Calculated properties

Q: What does DFT (r2SCAN) give for SrLaTa2O3N3 (Cm, no. 8)?
A: The ε∞ (polaron model input) is 7.46, the static dielectric constant ε0 in the Fröhlich polaron model is 85.8 and the average LO phonon energy is 72 meV.

Task: estimate the DFT (r2SCAN) result for TiSnO4 (Cmmm, no. 65).
Answer: ε∞ (polaron model input) 5.24

Task: estimate the perturbation theory for the dielectric response (r²SCAN) result for β-gallium(II) sulfide.
Answer: ε∞ (polaron model input) 5.86

Task: estimate the perturbation theory for the dielectric response (r²SCAN) result for Ga2TeS2 (I41md, no. 109).
Answer: ε∞ (polaron model input) 6.01

Q: What does perturbation theory for the dielectric response (r²SCAN) give for BaCdS2 (Pnma, no. 62)?
A: The ε∞ (polaron model input) is 5.52.

Task: estimate the DFT (r2SCAN) result for MgCdZn2Se4 (I-42m, no. 121).
Answer: ε∞ (polaron model input) 5.78 and static dielectric constant ε0 in the Fröhlich polaron model 8.9

Task: estimate the perturbation theory for the dielectric response (r²SCAN) result for RbLaSe4 (P4/nbm, no. 125).
Answer: ε∞ (polaron model input) 6.10

Task: estimate the perturbation theory for the dielectric response (r²SCAN) result for Ba4Zr3S10 (I4/mmm).
Answer: ε∞ (polaron model input) 7.40